First-principles data

When monoclinic NbSrSi2O7 (space group C2, #5) is calculated with r2SCAN shifted to the HSE06 gap, the static refractive index n(0) is 1.81, the high-frequency relative permittivity is 3.28, the index of refraction n for 589 nm light is 1.89, the long-wavelength birefringence is 0.056, the birefringence (λ = 589 nm) is 0.067 and the direct absorption edge (α = 1 μm⁻¹) is 2.39 eV.

As measured, Na2Al2Si3O10(H2O)3 (paranatrolite) has a refractive index of 1.479 (at 589 nm, least principal value). When paranatrolite (Na2Al2Si3O10·3H2O) is calculated with r2SCAN shifted to the HSE06 gap, the static refractive index n(0) is 1.49, the high-frequency relative permittivity is 2.23, the index of refraction n for 589 nm light is 1.50, the long-wavelength birefringence is 0.008, the birefringence (λ = 589 nm) is 0.008 and the Abbe number Vd is 78.

We ran r2SCAN+U shifted to the HSE06 gap on Co(PO4)(OH) (space group P-1) and found that its static refractive index n(0) is 2.44, its high-frequency relative permittivity is 5.93, its index of refraction n for 589 nm light is 3.01, its long-wavelength birefringence is 0.235, its birefringence (λ = 589 nm) is 0.732 and its direct absorption edge (α = 1 μm⁻¹) is 2.20 eV.

When triclinic KO8 (space group P1, #1) is calculated with r2SCAN shifted to the HSE06 gap, the static refractive index n(0) is 2.20, the high-frequency relative permittivity is 4.82, the index of refraction n for 589 nm light is 0.84, the long-wavelength birefringence is 0.752, the birefringence (λ = 589 nm) is 1.618 and the direct absorption edge (α = 1 μm⁻¹) is 0.84 eV.

We ran r2SCAN+U+rVV10 shifted to the HSE06 gap on trigonal Cr2RbCs3Br9 (space group P-3m1, #164) and found that its static refractive index n(0) is 2.65, its high-frequency relative permittivity is 7.01, its index of refraction n for 589 nm light is 1.88, its long-wavelength birefringence is 1.446, its birefringence (λ = 589 nm) is 0.698 and its direct absorption edge (α = 1 μm⁻¹) is 0.47 eV.

When monoclinic RbCsSiOSeS (space group C2/m, #12) is calculated with r2SCAN+rVV10 shifted to the HSE06 gap, the static refractive index n(0) is 1.82, the high-frequency relative permittivity is 3.32, the index of refraction n for 589 nm light is 1.87, the long-wavelength birefringence is 0.173, the birefringence (λ = 589 nm) is 0.200 and the Abbe number Vd is 25.

We ran r2SCAN+rVV10 shifted to the HSE06 gap on C4H6CuO6 (space group P21/c) and found that its static refractive index n(0) is 1.62, its high-frequency relative permittivity is 2.61, its index of refraction n for 589 nm light is 1.63, its long-wavelength birefringence is 0.090, its birefringence (λ = 589 nm) is 0.101 and its Abbe number Vd is 45.

When trigonal Mg2SrRb3Cl9 (space group P-3m1, #164) is calculated with r2SCAN+rVV10 shifted to the HSE06 gap, the static refractive index n(0) is 1.65, the high-frequency relative permittivity is 2.72, the index of refraction n for 589 nm light is 1.67, the long-wavelength birefringence is 0.004, the birefringence (λ = 589 nm) is 0.004 and the Abbe number Vd is 50.

When tetragonal AmCuRa2O6 (space group I4/mmm, #139) is calculated with r2SCAN shifted to the HSE06 gap, the static refractive index n(0) is 2.61, the high-frequency relative permittivity is 6.80, the index of refraction n for 589 nm light is 3.07, the long-wavelength birefringence is 0.602, the birefringence (λ = 589 nm) is 1.355 and the direct absorption edge (α = 1 μm⁻¹) is 1.80 eV.

We ran r2SCAN+rVV10 shifted to the HSE06 gap on Rb2Pb3Br8 (space group C2/m) and found that its static refractive index n(0) is 1.91, its high-frequency relative permittivity is 3.66, its index of refraction n for 589 nm light is 1.98, its long-wavelength birefringence is 0.019, its birefringence (λ = 589 nm) is 0.024 and its Abbe number Vd is 18.

When Ba3FeF9 (space group Pnma) is calculated with r2SCAN+U shifted to the HSE06 gap, the static refractive index n(0) is 1.54, the high-frequency relative permittivity is 2.36, the index of refraction n for 589 nm light is 1.55, the long-wavelength birefringence is 0.013, the birefringence (λ = 589 nm) is 0.014 and the Abbe number Vd is 71.

When trigonal TlCsSeO3 (space group P-3m1, #164) is calculated with r2SCAN shifted to the HSE06 gap, the static refractive index n(0) is 1.91, the high-frequency relative permittivity is 3.66, the index of refraction n for 589 nm light is 1.97, the long-wavelength birefringence is 0.083, the birefringence (λ = 589 nm) is 0.091 and the Abbe number Vd is 21.

When rhombohedral HfU3Cs2O12 (space group R-3m, #166) is calculated with r2SCAN shifted to the HSE06 gap with spin–orbit coupling, the static refractive index n(0) is 1.96, the high-frequency relative permittivity is 3.84, the index of refraction n for 589 nm light is 2.02, the long-wavelength birefringence is 0.003, the birefringence (λ = 589 nm) is 0.015 and the Abbe number Vd is 22.

We ran r2SCAN+U+rVV10 shifted to the HSE06 gap on monoclinic MnTlFrCl4 (space group P21/m, #11) and found that its static refractive index n(0) is 1.82, its high-frequency relative permittivity is 3.30, its index of refraction n for 589 nm light is 1.86, its long-wavelength birefringence is 0.046, its birefringence (λ = 589 nm) is 0.051 and its Abbe number Vd is 30.

We ran r2SCAN shifted to the HSE06 gap on Ag5Br2F3 (space group C2/m) and found that its static refractive index n(0) is 2.12, its high-frequency relative permittivity is 4.47, its index of refraction n for 589 nm light is 2.23, its long-wavelength birefringence is 0.084, its birefringence (λ = 589 nm) is 0.123 and its direct absorption edge (α = 1 μm⁻¹) is 2.08 eV.

We ran r2SCAN shifted to the HSE06 gap on CsSnSbF6 (space group P3) and found that its static refractive index n(0) is 1.62, its high-frequency relative permittivity is 2.62, its index of refraction n for 589 nm light is 1.64, its long-wavelength birefringence is 0.073, its birefringence (λ = 589 nm) is 0.083 and its Abbe number Vd is 34.